{"formula": "Zr6RuBi2", "sg": "P31m", "case": "Ti-on-Zr substitution (TiZr) (13-fold site), 1/18 substitution", "xc": "r2SCAN meta-GGA", "substitution energy [eV]": 0.65}
{"formula": "Pd2Au2Al", "sg": "I4/mmm", "case": "(110)-oriented surface, 8.2 Å thin film", "xc": "mBEEF", "remark": "doubtful: it includes the strain energy of another functional's geometry", "surface energy [J/m2]": 1.18}
{"formula": "Ti12AgZn3", "sg": "P4/mmm", "case": "Li-on-Zn substitution (LiZn) (site 1 of 2), 1/6 substitution", "xc": "HISS", "density of states within about 0.4 eV of the Fermi level [states/eV per atom]": 0.833}
{"formula": "Mg3Ir2RhIn3", "sg": "P-62m", "case": "(10-10) surface, 13.2 Å film", "xc": "HSE06 hybrid DFT", "remark": "doubtful: the k-mesh, or the interpolation on it, may be too coarse", "work function [eV]": 4.08}
{"formula": "WRh5", "sg": "Amm2", "xc": "DFT (PBEsol)", "volume [Å³/atom]": 13.8}
{"formula": "hexagonal Laves phase NbCr2", "case": "(10-10)-oriented surface, 12.6 Å thin film", "xc": "DFT (PBEsol)", "surface energy [J/m2]": 3.24}
{"formula": "HgGaAlTe4", "sg": "I-4", "xc": "DFT (PBEsol)", "theoretical widest gap near the Fermi level [eV]": 1.121, "theoretical gap between filled and empty levels [eV]": 1.121}
{"formula": "Pd8CdGa3", "sg": "P1", "xc": "PET-OMat-S (machine-learned potential)", "volume [Å³/atom]": 15.6}
{"formula": "BaAgF6", "sg": "C2/m", "case": "(010)-oriented surface, 11.5 Å thin film", "xc": "HSE06 hybrid DFT", "density of states within about 0.2 eV of the Fermi level [states/eV per atom]": 0.273}
{"formula": "Ru2PtGa3", "case": "(010) surface slab, around 13 Å thick, {110} surface in the parent cubic setting", "xc": "DFT (PBEsol)", "remark": "doubtful", "density of states within about 0.2 eV of the Fermi level [states/eV per atom]": 0.473}
{"formula": "BeCdSe2", "sg": "I-42d", "xc": "r2SCAN meta-GGA", "lattice constant a [Å]": 5.739, "lattice constant c [Å]": 10.81}
{"formula": "Nb4N5", "sg": "I4/m", "xc": "HSE06 hybrid DFT", "theoretical band gap [eV]": 0.00}
{"formula": "Ti9ZnIn2", "sg": "P4/mmm", "case": "neutral O interstitial, 24-atom cell, from the pure elements", "xc": "r2SCAN meta-GGA", "formation energy [eV]": -5.95}
{"formula": "ordered ZnSe0.5Te0.5", "sg": "I-42d", "case": "(110)-oriented surface, 10.4 Å thin film", "xc": "N12-SX", "electron affinity [eV]": 3.11}
{"formula": "TaW4S8Se2", "sg": "P1", "xc": "HSE06+D3(BJ)", "remark": "doubtful: the average over energy may be far from the value at the Fermi level itself, and can even change the other way", "density of states within about 0.4 eV of the Fermi level [states/eV per atom]": 0.172}
{"formula": "InAl2AsSb2", "sg": "Imm2", "case": "(010)-oriented surface, 6.5 Å thin film", "xc": "DFT (PBEsol)", "ionization potential [eV]": 5.07}